Compound & Method & Calculated smallest direct gap [eV] & experiment \\
\hline
LiNbO3-type TaLiO$_{3}$ & PBE & 3.712 & smallest direct gap = 4.9 eV (298 K) \\